First-principles data

amorphous InGaZnO4, O atom (bonded to 2 In and 1 Zn; 2.91 Å from the defect) at an O vacancy holding two H (charge +2; as one H on metal and a hydroxyl; the missing O was bonded to 1 Ga and 3 Zn; nearest metals Zn at 1.8 Å, Zn at 1.9 Å, Zn at 2.7 Å, Ga at 3.1 Å and In at 3.4 Å) by r2SCAN (remark: such values missed their lab check; a learned potential made the glass) → C_Q(¹⁷O) 5.82 MHz, electric-field-gradient (EFG) asymmetry η 0.32